[r²SCAN on HSE06 geometries] corundum (aluminum(III) oxide), pair made of Cu in an interstitial position and Mg replacing Al, charge +1, spin 1/2, about C1 symmetry, nucleus: Cu with 6 O at 1.94 to 2.09 Å, 1 Mg at 2.20 Å and 1 Al at 2.26 Å, part of the defect and with the most spin: net spin on the atom (in its Voronoi cell) = 0.632 electrons
[DD-PBE0 on HSE06 geometries] wurtzite AlN (space group P63mc), Y on Al's site next to a vacancy of Al, charge 0, spin 3/2, about Cs symmetry, nucleus: Y with 5 N at 2.15 to 2.61 Å, part of the defect, 4.28 Å from the atom with the most spin (remark: the isotropic part lacks core polarization): isotropic ⁸⁹Y hyperfine coupling a = 1.93 MHz, axial ⁸⁹Y hyperfine coupling b (A∥ = a + 2b) = -0.58 MHz
[DD-r²SCAN] bixbyite In2O3 (space group Ia-3), Se on O's site, net spin 1 μB at charge +5 and 0 μB at charge +4 (remark: it has rearranged away from the named sites; one charge is never the lowest (negative U); an unsure charge correction; the host also self-traps holes; such values missed their lab check): vertical photoionization energy (hole release from charge +5) = 1.62 eV
[LAK on r²SCAN geometries] a-InZnO (In:Zn = 5:1), O atom (bonded to 3 In and 1 Zn; 3.33 Å from the defect) at an O vacancy (charge +2; the missing O was bonded to 3 In; nearest metals In at 2.5 Å, In at 2.6 Å, In at 2.6 Å, In at 3.4 Å and In at 3.4 Å) (remark: such values missed their lab check; a learned potential made the glass): quadrupole coupling C_Q of ¹⁷O = -2.20 MHz
[rev-vdW-DF2] amorphous SiO2 with a surface OH density of 4.1 nm⁻², band of the wag of CH2 bonded to C and N (one mode per cell) at the reacting site after the step (O)2Hf(NEtMe)2* + H2O → (O)2Hf(NEtMe)(OH)* + HNEtMe (earlier: Hf(NEtMe)4 binds at O-H and loses NEtMe as HNEtMe, then the grafted group loses NEtMe as HNEtMe to another O-H), simulation cell of 1.5 nm² (remark: not checked against measurements; one small patch, and a learned potential made the glass; the product may have lower forms): infrared intensity (per cell, field normal to the surface) = 0.1 km/mol
[DFT (PBEsol)] Ru GB diffusion in fcc Rh (along the Σ3(111)[1-10] STGB) (remark: the same calculation in r2SCAN missed its lab check; not relaxed in its magnetic state): activation energy in the easiest direction minus the bulk's = -0.52 eV, activation energy in the easiest direction minus the bulk's, plus the segregation energy = -0.54 eV
[LAK on r²SCAN geometries] a-InZnO (In:Zn = 1:5), O atom (neighbours Zn at 1.90 Å (which has 4 O), Zn at 1.96 Å (4 O), Zn at 1.98 Å (3 O), Zn at 2.01 Å (4 O); H at 2.27 Å; 2.27 Å from the defect) at interstitial H (charge -1; as H on metal; nearest metals Zn at 1.6 Å, Zn at 1.7 Å, Zn at 2.4 Å, Zn at 2.5 Å and In at 3.1 Å) (remark: such values missed their lab check; a learned potential made the glass; usually not the lowest form at this charge): quadrupole coupling C_Q of ¹⁷O = 1.46 MHz, field-gradient asymmetry η = 0.66
[DFT (r2SCAN)] burnt lime (space group Fm-3m, #225): lattice constant a = 4.792 Å
[r²SCAN ΔSCF] amorphous InGaZnO_x (In/Ga/Zn molar ratio 1/3/6), O atom (neighbours Zn at 1.92 Å (which has 3 O), Zn at 1.96 Å (4 O), Zn at 2.03 Å (3 O), In at 2.35 Å (5 O); 2.66 Å from the defect) at an O vacancy (charge 0; the missing O was bonded to 1 Ga and 3 Zn; nearest metals Zn at 1.4 Å, Ga at 1.6 Å, Zn at 2.4 Å, Zn at 2.6 Å and Zn at 3.3 Å) (remark: not checked against measurements; a learned potential made the glass; includes a lasting rearrangement of the glass): core-level O 1s binding-energy shift (relative to its element's mean in the defect-free film) = -0.22 eV
[r²SCAN-D4//ωB97X-D3(BJ)] gas-phase dissociative electron attachment e⁻ + Cu(acac)(NMe3) → Cu(acac)⁻ + NMe3, acac: acetylacetonato (remark: not checked against measurements): thermochemical threshold energy at 0 K = 0.93 eV
[DFT (LDA)] wurtzite AlN co-doped with Ca (8.33% of cation sites) and Hf (8.33% of cation sites), (0001) film under -1% biaxial strain, one quasirandom Al40Ca4Hf4N48 supercell, lowest of the unconstrained polarization-reversal paths found, 48 f.u. reversed (remark: not checked against measurements): switching barrier = 75.8 meV per formula unit
[DFT (r2SCAN)] zircon (ZrSiO4), Pd in an interstitial position (remark: the spin is unsure; a lower state may be missing): local moment on the Pd atom (charge +3, in its PAW sphere) = 0.56 μB, local moment on the Pd atom (charge +1, in its PAW sphere) = 0.69 μB, local moment on the Pd atom (charge -3, in its PAW sphere) = 0.03 μB
[hybrid DFT (HSE06)] ordered In0.25Al0.75As (space group P-43m, #215), Mg in an interstitial position, chemically ordered alloy: distance from the Mg atom to its nearest neighbour, As (charge +2) = 2.56 Å
[DFT (PBEsol)] single Mo atom adsorbed at a close-packed step of Ag(100) (remark: the same calculation in r2SCAN+rVV10 missed its lab check on metal adatoms; the adatom is metastable, as it's lower once it enters or rearranges the surface): adsorption energy at the step's foot, from the free atom (negative if bound) = -3.016 eV
[RPBE//rev-vdW-DF2] H atom transfer from adsorbed CH3C(CH3)CH3 to the Al-terminated NiAl(100) surface, leaving CH3C(CH2)CH3*: activation barrier from the adsorbed reactant = 1.20 eV
[HSE06 on r²SCAN geometries] a-GaZnO (Ga:Zn = 1:1), O atom (bonded to 2 Ga and 1 Zn; 2.78 Å from the defect) at interstitial H (charge +1; as a hydroxyl; nearest metals Ga at 2.4 Å, Zn at 2.4 Å, Ga at 2.7 Å, Ga at 2.7 Å and Zn at 2.9 Å) (remark: such values missed their lab check; a learned potential made the glass; includes a lasting rearrangement of the glass): quadrupole coupling C_Q of ¹⁷O = 6.06 MHz
[r²SCAN+rVV10] MoCl5 adsorption on OH- and H-covered Ge(100)-2×1, one OH and one H per dimer, all OH on the same side of the row, molecular adsorption, coverage 0.78 nm⁻² (remark: a bond of the surface opens): net Bader charge on the adsorbate = -0.52 e, vacuum level shift on adsorption = 1.16 eV, magnitude of the adsorbate's Hirshfeld spin moment = 1.03 μB
[LDA on PBEsol geometries] Cu (space group Fm-3m), randomly placed Re atoms on Cu sites, 12.0 per 100 lattice sites: density of states at the Fermi level = 0.48 states/(eV atom)
[hybrid DFT (HSE06)] beta-gallium sesquioxide (space group C2/m, #12), pair made of Fe replacing Ga and F replacing O, charge +1, spin 5/2, on the O site with 3 Ga at a mean 1.91 Å and the Ga site with 6 O at a mean 2.00 Å, about C1 symmetry, nucleus: F with 2 Ga at 1.92 to 2.20 Å and 1 Fe at 2.19 Å, part of the defect, 2.19 Å from the atom with the most spin (remark: in a test radical the isotropic part was over 25% off the all-electron value): principal ¹⁹F hyperfine value (smallest in size) = 31.4 MHz, principal ¹⁹F hyperfine value (middle in size) = 32.3 MHz, principal ¹⁹F hyperfine value (largest in size) = 77.1 MHz, core-polarization part of the isotropic ¹⁹F hyperfine coupling = -7.96 MHz
[r²SCAN+rVV10] one H atom on free-standing graphene with a divacancy rebuilt as three pentagons and three heptagons (remark: not checked against measurements; roughly relaxed, and needn't be a minimum or a saddle): energy relative to the free atom (held at the neck of the widest channel) = 1.04 eV
[r²SCAN + T-matrix and Boltzmann transport] indium mononitride, Ti replacing In, charge state +1, free-carrier scattering neglected, defect concentration 1 × 10²⁰ cm⁻³, T = 300 K, RTA (remark: this method missed its lab check on dopants that give free carriers; the defect's scattering is probably a little low): phonon frequency (below which 50% of the heat is carried) = 1.7 THz, phonon mean free path (below which 50% of the heat is carried) = 410 nm
[r²SCAN+rVV10] Pt(110)/Hf0.5Zr0.5O2(100)/Pt(110) heterostructure in short circuit with Hf0.5Zr0.5O2 in the P42/nmc phase, 8 cation planes thick, ordered alloy, clamped to the polar phase's lattice, pseudocubic indices, fourfold axis in the plane along the polar phase's long axis, fcc Pt strained to fit the film, abrupt single-domain model (remark: the same calculation in HSE06 missed its lab check; the electrode is strained by up to 5.7%; an electrode reconstructed): electron barrier (mean of both interfaces) = 2.20 eV, hole barrier (mean of both interfaces) = 2.56 eV
[rev-vdW-DF2] SiH2Cl2 adsorbed on a Ni/Si-terminated NiSi(111) slab already carrying 1.3 iPr-amd per nm², 1.54 nm² cell, iPr-amd: N,N'-diisopropylacetamidinate: net Bader charge on the adsorbate = -0.06 e, work function change on adsorption = 0.28 eV, highest harmonic wavenumber of the adsorbate = 2216 cm-1
[ωB97M-V/SMD//B3LYP-D4] the fourth intermediate in the aqueous cleavage of the Ge-O bond of Ge(OH)F2-OSiH3 (a cluster model of SiGe's oxide) by F⁻, 3 further explicit waters, etchant at 1 mol/L, associative path; at this point: adduct: Ge-O Wiberg bond order (bond to the leaving group) = 0.33, intrinsic atomic orbital charge on the central Ge = 1.79 e, intrinsic atomic orbital charge on the leaving O = -0.84 e
[ωB97X-D3(BJ)] the gas-phase ligand exchange Ta(CH3)3Cl2 + GeH4 → TaH(CH3)2Cl2 + GeH3CH3: reaction entropy at 298 K and 1 bar = 21.0 J/(mol K), zero-point contribution to the reaction enthalpy = 4.7 kJ/mol
[DFT (r2SCAN)] zinc-blende InP (space group F-43m), In on P's site, net spin 3 μB at charge +1 and 2 μB at charge 0 (remark: such values missed their lab check): emission width at 0 K (electron capture at charge +1) = 0.15 eV, emission width at 0 K (hole capture at charge 0) = 0.14 eV
[LAK with a full core hole on r²SCAN geometries] amorphous In-Ga-Zn oxide (In:Ga:Zn = 1:3:2), O atom (neighbours Ga at 1.87 Å (which has 4 O), Ga at 1.95 Å (5 O), Zn at 1.96 Å (4 O)), defect-free, quenched sample 6, 1 eV broadening, energy scale calibrated to ZnO's measured peak (remark: not checked against measurements; a learned potential made the glass): peak cross-section of the O K-edge absorption (1st of 3 peaks) = 1.15 Mb, peak cross-section of the O K-edge absorption (2nd of 3 peaks) = 1.00 Mb, peak cross-section of the O K-edge absorption (3rd of 3 peaks) = 0.69 Mb
[r²SCAN on r²SCAN+rVV10 geometries] monoclinic HfO2(-111) fluorinated to 18.3 F atoms/nm², N atom (bonded to 2 C and Ta; N-C 1.45 Å, N-Ta 2.04 Å) of intact adsorbed Ta(NMe2)5, surface concentration Γ = 0.76 nm⁻² (remark: the surface is metastable, as it has a lower form; a bond of the surface opens): Bader charge of N (ground state) = -1.24 e, Bader charge of N (with the core hole, counting its charge) = -1.19 e, adsorbate's gain of Bader electrons with the core hole (which overstates the charge transfer) = 0.10
[DD-PBE0] a-In-Nb-O (In:Nb = 5:1) containing an H_i defect, averaged across sites (remark: a learned potential made the glass; leaves out levels buried in the valence band, so may be too shallow): filled Kohn-Sham level of H relative to the conduction band minimum (charge -1) = -3.01 eV
[transition-state theory on r²SCAN+rVV10] a single Pd adatom at a close-packed step of Pt(100) (remark: this method missed its lab check on barriers; the program warned about an electronic state; the prefactor is assumed, and may be tenfold off): rate per path of descending the step by exchange (25 °C) = 3e-08 s⁻¹, rate per path of descending the step by exchange (100 °C) = 0.00031 s⁻¹, rate per path of descending the step by exchange (250 °C) = 11 s⁻¹, rate per path of descending the step by exchange (400 °C) = 3900 s⁻¹
[rev-vdW-DF2] bare GaN(10-10), ordered monolayer of the phosphonic acid C2H7O3P (R-PO(OH)2 → RPO3H* + H*, R = ethyl, H* on a surface anion), 4.06 molecules per nm², 2 per cell (remark: this kind of calculation missed its lab check; protons moved, so the layer isn't quite the equation's product): monolayer thickness (from the uncoated surface's top atom to the molecules', not counting H) = 4.8 Å
[DFT (r2SCAN)] substitutional Ta on Si sites at the (131) twin boundary of C54-TiSi2, most stable site, solute coverage 1 atom/0.73 nm², axes ordered a < b < c: shortest Ta-Si distance from the solute = 2.49 Å, shortest Ta-Ti distance from the solute = 2.77 Å, Bader charge of the Ta solute = 0.62 e, Voronoi volume of the Ta solute = 15.3 Å³